Within r2SCAN, Hf1 Ir8 Sc1 (space group #38) (no spin) is found to have a G-modulus of 168 GPa and an E of 425 GPa.
Within HSE06, Ag2 Pb1 S2 (space group #164) is found to have a calculated lowest direct bandgap of 1.18 eV.
Within r2SCAN, F1 O7 Ta3 (space group #65) is found to have an electronic contribution to the dielectric constant from r2SCAN of 4.68.
B1 F4 Na1 (space group #141) was studied in PBE, where its mass per unit volume equals 2.44 g cm⁻³, its ΔE vs. competing phases equals 12 meV per atom and its E_coh equals 4.93 eV per atom. As measured, B1 F4 Na1 (orthorhombic, Cmcm) has a density of 2.47 g/cm³ (293 K).
Be1 O4 P1 Rb1 (space group #33) was studied in DD-RSH-CAM with spin-orbit coupling, where its offset of the lowest direct gap above the band gap calculated with DD-RSH-CAM equals 0.00 eV.
As1 Br1 Hg3 S4 (space group #186) was studied in r²SCAN+D4, where its formation energy equals -0.3 eV per atom.
Ba1 O4 Tm2 (space group #227) was studied in PBE, where its V/N equals 17 Å³/atom.
Within r²SCAN+rVV10, Cs4 Ir1 O4 (space group #12) is found to have a mass per unit volume of 6.08 g cm⁻³, a ΔE vs. competing phases of -73 meV per atom and an E_coh of 3.86 eV per atom.